With GLLB-SC, we obtain for InGaAlP3 (Cm, No. 8) (-1% [010] uniaxial strain) a calculated smallest direct gap of 2.713 eV.
Calculations on Ta2CN (C2/m, No. 12) with GGA-PBE yield a density of states within about 0.2 eV of the Fermi level of 0.314 states/eV per atom.
Calculations on Sr2WMoO6 (Fm-3m) with PBEsol+U yield a density of states within about 0.2 eV of the Fermi level of 0.166 states/eV per atom, a spin polarisation near the Fermi level of -99.98 % and a largest spin moment on one atom of 2.221 μB.
With GW (G0W0@PBEsol), we obtain for ScInAlN3 (I4mm, No. 107) a calculated smallest direct gap of 2.139 eV.
Calculations on Ti2C (Fd-3m) (+1.6% biaxial strain in the (110) plane, other dimensions held) with PW91 yield a density of states within about 0.4 eV of the Fermi level of 0.541 states/eV per atom.
With r2SCAN meta-GGA, we obtain for hcp ruthenium (P63/mmc, No. 194) (ε_biax = +0.5% in the (0001) plane) a density of states within about 0.2 eV of the Fermi level of 0.735 states/eV per atom and a mean Fermi velocity of 7.228 10⁵ m/s.
Calculations on Li4GeCO6 (C2, No. 5) (pressure: 12 GPa) with r2SCAN meta-GGA (remark: doubtful) yield a mean electron mass of 1.56 m_e.
With MACE-MPA-0 (machine-learned potential), we obtain for LaFePtGe2 (I-4m2, No. 119) (ε_biax = -3% in the (001) plane) an energy relative to the unstrained cell of 13.07 meV/atom and a mean in-plane stress, positive in tension of -3.924 GPa.